Simulation summary

DFT-PBEsol run on rhombohedral InGaAsSb (space group R3m) finished: V/N = 28.4 Å³ per atom